{"formula": "gas-phase dissociative electron attachment e⁻ + La(NMe2)2(OH) → La(NMe2)2⁻ + OH", "xc": "ωB97M-V//ωB97X-D3(BJ)", "remark": "not checked against measurements", "0 K thermochemical limit for the reaction [eV]": 4.68}
{"formula": "the gas-phase dissociative electron attachment e⁻ + Mn(OH)(Me-amd) → Mn(OH) + Me-amd⁻", "case": "Me-amd: N,N'-dimethylacetamidinato", "xc": "ωB97M-V//ωB97X-D3(BJ)", "remark": "not checked against measurements", "0 K thermochemical limit for the reaction [eV]": 2.21}
{"formula": "gas-phase dissociative ionization e⁻ + Sc(OH)(OiPr)2 → Sc(OH)(OiPr) + OiPr⁺ (rearranged) + 2 e⁻", "xc": "B2GP-PLYP-D3(BJ)//ωB97X-D3(BJ)", "remark": "not checked against measurements", "0 K thermochemical limit for the reaction [eV]": 10.65}
{"formula": "the gas-phase ion-pair formation e⁻ + SiI(NMe2) → SiI⁻ + NMe2⁺ (rearranged) + e⁻", "xc": "ωB97M-V//ωB97X-D3(BJ)", "remark": "not checked against measurements", "0 K thermochemical limit for the reaction [eV]": 8.30}